Al-doped, O-deficient anatase TiO2 (2 Al_Ti + 1 V_O in 8 f.u.), lowest arrangement found, (101) film at +2% biaxial strain, space group P-1
functional: r2SCAN+rVV10
remark: not checked against measurements; for one orientation of the dopants
effective coordination number (ECoN) of Ti: 5.2
maximum Ti displacement from the ideal position: 0.50 Å
maximum O displacement from the ideal position: 1.31 Å